DFT results

compound	case	method	remark	E_seg at the most stable site (reference: most stable site in bulk Mo, negative = bound) [eV]
Sn at the Σ3 (110) twist grain boundary in bcc Mo	1.19 solute atoms per nm²	RPBE	the same calculation in r2SCAN missed its lab check	-0.13